Simulation summary

1. Nb3C (Cmcm): r2SCAN volume 14.5 Å^3/atom
2. Al2CoFe (Fm-3m), under an applied pressure of 10 GPa: r2SCAN volume 10.8 Å^3/atom